- PbAt2, sheet, two layers, turned 180°, At over Pb: rVV10 EA 4.18 eV